r²SCAN run on orthorhombic CsRbCd2SbBi (Pma2), 2 + 2 superlattice finished: mean interatomic distance between cesium and its 9 nearest neighbouring atoms = 3.919 Å